First-principles data

WFe₂B (space group Cmcm); r2SCAN; D(EF) with spin-orbit interaction: 0.42 per eV per atom; cohesion energy calculated with SO coupling: 5.92 eV/atom
Ca₃(BO₃)₂ (space group R3̄c); HSE06; calculated band gap Eg: 6.75 eV
C₂₄H₁₆Cd₂N₁₈ (space group P1̄); r2SCAN+rVV10; atomic volume: 10.5 Å3/atom
ZrNbIn₂ (space group P4/mmm); r2SCAN; average interband contribution to Im(ε) in the 800–2500 nm range: 33
Sc₄GeSe₂S (space group P2/m); r2SCAN; R at λ = 450 nm: 31 %; R at λ = 550 nm: 37 %; R at λ = 633 nm: 33 %; R at λ = 650 nm: 32 %
TlInSnBr₆ (space group P312); r2SCAN+rVV10 shifted to the HSE06 gap; calculated blueshift of the absorption onset from the bandgap: 0.49 eV; direct optical absorption onset E_onset at 10 μm⁻¹: 3.94 eV; direct optical absorption coefficient α at λ = 589 nm: 0.00 per μm; ideal solar conversion efficiency of a 0.5 micron thick PV cell without phonon-assisted absorption: 3.7 %
Bi₂(SO₄)₃ (space group R3̄c); r2SCAN; calculated density: 3.96 g/cc [expt.: Bi2(SO4)3 (phase not stated): density 5.08 g/cm³]
RbCaMnCl₆ (space group C2); HSE06; largest sphere-integrated Mn moment magnitude: 3.75 μB
CaV(CO₃)₂ (space group R3̄); r2SCAN+U; V quadrupolar coupling magnitude: 0.037 MHz; highest ν_NQR(V): 0.008 MHz; Vzz at the C nucleus: 2.97 ×10²¹ V/m²; asymmetry parameter η of the C EFG tensor: 0.00; Vzz at the O nucleus: 12.3 ×10²¹ V/m²; asymmetry parameter η of the O EFG tensor: 0.90
Sc₂HfCo (space group Pnma); r2SCAN; unscreened Drude plasma frequency ħω_p: 2.09 eV; smallest principal value of unscreened ħω_p: 1.63 eV; first (lowest) plasmon energy: 14.73 eV; absorptance averaged over the solar spectrum in the opaque limit: 45 %; visible light transmission (VLT) through a 10 nm film: 22 %; width of the photon-energy range with hyperbolic dispersion: 0.00 eV
Y₃Ni₈Al (space group R3m); r2SCAN; interband part of Im ε(ω) at a photon energy of 3 eV: 13; interband part of Im ε(ω) at a photon energy of 5 eV: 8.1
K4La3BiS8 (space group R-3m); HSE06; calculated band gap Eg: 3.35 eV
Cr₃GeC (space group Cmcm); r2SCAN; atomic volume: 11.8 Å3/atom
Y₂ScAs₃ (space group P3̄m1); r2SCAN; real part ε1 of the complex permittivity for 633 nm light: 8.5; imaginary permittivity ε″ at 633 nm: 11
Y₂Rh₃Al (space group R3̄m); r2SCAN; Y 4d electron count per atom (filled states): 2.0; normalized first moment of the occupied Y 4d projected density of states about EF: -2.54 eV; Rh 4d electron count per atom (filled states): 8.4; normalized first moment of the occupied Rh 4d projected density of states about EF: -2.52 eV; Al 3p electron count per atom (filled states): 2.1; normalized first moment of the occupied Al 3p projected density of states about EF: -3.21 eV
Ca4Rh8P7 (space group P21/m); r2SCAN; enthalpy of formation: -1.11 eV/atom
Mn4Co5Ga (space group P4/mmm); r2SCAN; Mn 3d PDOS at EF (states/eV/Mn atom): 0.60; Co 3d PDOS at EF (states/eV/Co atom): 0.64; Ga 4s PDOS at EF (states/eV/Ga atom): 0.013; Ga 4p PDOS at EF (states/eV/Ga atom): 0.16
MgMn₃TiO₈ (space group P1); r2SCAN+U; calculated band gap Eg: 1.05 eV
TlAcI (space group P-3m1); HSE06; calculated minimum direct band gap: 0.73 eV; calculated band gap in the presence of spin-orbit coupling: 0.45 eV; calculated minimum vertical band gap in the presence of SOC: 0.54 eV
CeCu₄Al₈ (space group I4/mmm); r2SCAN; Ce 5d electron count per atom (filled states): 2.9; normalized first moment of the occupied Ce 5d projected density of states about EF: -2.91 eV; Ce 4f electron count per atom (filled states): 1.1; normalized first moment of the occupied Ce 4f projected density of states about EF: -0.35 eV; Cu 3d electron count per atom (filled states): 9.7; normalized first moment of the occupied Cu 3d projected density of states about EF: -4.25 eV
Ca₂Pd₃ZnSi₄ (space group P4̄m2); r2SCAN; volume-normalized absorption cross section of a small nanosphere in water (400–700 nm): 31 μm²/μm³; volume-normalized absorption cross section of a small nanosphere in water (700–1350 nm): 4.8 μm²/μm³
Nd₂US₅ (space group Pnma); r2SCAN; E_VBM − E_VBM(opposite spin): 1.09 eV; energy separation between the spin-up and spin-down conduction band minima: 0.33 eV
C₂O₅F₂ (space group P4₁2₁2); r2SCAN+rVV10; VB1–VB2 splitting: 0.00 eV
NbIrZn (space group P6̄2m); r2SCAN; unscreened Drude plasma frequency ħω_p: 3.75 eV; smallest principal value of unscreened ħω_p: 3.26 eV; first (lowest) plasmon energy: 14.40 eV; absorptance averaged over the solar spectrum in the opaque limit: 44 %; visible light transmission (VLT) through a 10 nm film: 14 %; width of the photon-energy range with hyperbolic dispersion: 0.00 eV